Simulation summary

MgO(100) from a bare start, with 11.4 O per nm² substituted, each by 2 F, reaction O(surface) + F2(g) → 2 F(surface) + 1/2 O2(g), 1.41 nm² surface cell | RPBE//r²SCAN+rVV10 (remark: not checked against measurements; a rebuilt layer, which a real surface needn't reach; the slab may be too thin) | coverage-averaged reaction energy, 0 → this coverage -4.92 eV
Br-adsorbed Si(100) (θ = 8.5 Br/nm², clean starting surface: p(2×2), buckled dimers), reaction HBr(g) → Br(surface) + 1/2 H2(g), 1.18 nm² surface cell | r²SCAN+rVV10 (remark: this method missed its lab check on metals; a rebuilt layer, which a real surface needn't reach) | coverage-averaged reaction energy, 0 → this coverage -1.49 eV
slab of GaN(0001) passivated with OH on ¾ of its uppermost Ga atoms and H₂O on the remaining ¼, after one-for-one replacement of OH by Br to a coverage of 5.7 Br/nm², reaction OH(surface) + HBr(g) → Br(surface) + H2O(g), 1.05 nm² surface cell | r²SCAN+rVV10 (remark: not checked against measurements; a rebuilt layer, which a real surface needn't reach; the polar slab has an unscreened field; the starting surface has a lower form) | coverage-averaged reaction energy, 0 → this coverage -0.53 eV | average reaction energy from 2.9 per nm² to this coverage -0.44 eV
hydroxylated monoclinic HfO2(001), with 7.6 bridging OH per nm², after replacing 0.9 OH per nm² by Cl, reaction OH(surface) + HCl(g) → Cl(surface) + H2O(g), 1.05 nm² cell | rev-vdW-DF2//r²SCAN+rVV10 (remark: not checked against measurements) | coverage-averaged reaction energy, 0 → this coverage 0.08 eV
initially bare monoclinic ZrO2(-111), after adsorbing 10.5 HF per nm², reaction HF(g) → HF(surface, split or whole), 1.33 nm² cell | rev-vdW-DF2//r²SCAN+rVV10 (remark: not checked against measurements; a rebuilt layer, which a real surface needn't reach) | coverage-averaged reaction energy, 0 → this coverage -1.34 eV | average reaction energy from 6.8 per nm² to this coverage -0.83 eV
Al(100) + 18.9 H/nm² (adsorbed on the bare surface), reaction H(g) → H(surface), 1.27 nm² surface cell | RPBE//r²SCAN+rVV10 (remark: r2SCAN+rVV10 missed its lab check) | coverage-averaged reaction energy, 0 → this coverage -2.13 eV
hydroxylated anatase TiO2(001), with 4.7 terminal OH per nm², after replacing 1.6 OH per nm² by Cl, reaction OH(surface) + HCl(g) → Cl(surface) + H2O(g), 1.28 nm² cell | HSE06//r²SCAN+rVV10 (remark: not checked against measurements) | coverage-averaged reaction energy, 0 → this coverage -0.05 eV | average reaction energy from 0.8 per nm² to this coverage -0.02 eV
Cu(111) + 27.3 H/nm² (adsorbed on the bare surface), reaction 1/2 H2(g) → H(surface), 0.66 nm² surface cell | rev-vdW-DF2//r²SCAN+rVV10 (remark: r2SCAN+rVV10 missed its lab check; a rebuilt layer, which a real surface needn't reach) | coverage-averaged reaction energy, 0 → this coverage 0.09 eV | average reaction energy from 18.2 per nm² to this coverage 0.45 eV
N-adsorbed NiAl(110) (θ = 17.3 N/nm², initially adsorbate-free surface), reaction N(g) → N(surface), 0.92 nm² surface cell | RPBE//r²SCAN+rVV10 (remark: r2SCAN+rVV10 missed its lab check; a rebuilt layer, which a real surface needn't reach) | coverage-averaged reaction energy, 0 → this coverage -4.99 eV
F-substituted α-cristobalite SiO₂(101) (4.9 F/nm² before substitution, 1.2 O/nm² removed, 2 F added per O removed), reaction O(surface) + F2(g) → 2 F(surface) + 1/2 O2(g), 1.63 nm² surface cell | HSE06//r²SCAN+rVV10 (remark: not checked against measurements) | coverage-averaged reaction energy, 0 → this coverage -3.90 eV
initially bare AlN(10-10), after adsorbing 19.4 F per nm², reaction F(g) → F(surface), 0.93 nm² cell | r²SCAN+rVV10 (remark: not checked against measurements; a rebuilt layer, which a real surface needn't reach) | coverage-averaged reaction energy, 0 → this coverage -4.80 eV
Ru(0001) + 11.9 Br/nm² (adsorbed on the bare surface), reaction 1/2 Br2(g) → Br(surface), 0.76 nm² surface cell | r²SCAN+rVV10 (remark: this method missed its lab check; a rebuilt layer, which a real surface needn't reach) | coverage-averaged reaction energy, 0 → this coverage -1.61 eV | average reaction energy from 7.9 per nm² to this coverage -0.32 eV